Simulation summary

Ba2SeH2 (I4/mmm, No. 139)
functional: BEEF-vdW
second-order elastic constant C33: 57.94 GPa
second-order elastic constant C44: 10.40 GPa
isotropic Poisson ratio (VRH): 0.289
polycrystalline longitudinal elastic wave velocity vl: 3.337 km/s
isotropic aggregate VS: 1.817 km/s
Debye temperature derived from elastic moduli: 206.3 K

Ti4PtCu (P4/mmm, No. 123)
functional: DFT-PBEsol
second-order elastic constant C33: 169.5 GPa
second-order elastic constant C44: 98.26 GPa
isotropic Poisson ratio (VRH): 0.324
polycrystalline longitudinal elastic wave velocity vl: 5.345 km/s
isotropic aggregate VS: 2.726 km/s
Debye temperature derived from elastic moduli: 366.6 K